According to MS-PBEl, PtPdV$_{6}$Si$_{3}$Ge in Pm (remark: doubtful: it includes the strain energy of another functional's geometry) has an energy of mixing from PtPdV6Si4 and PtPdV6Ge4 in the Pm structure of 4.481 meV/atom.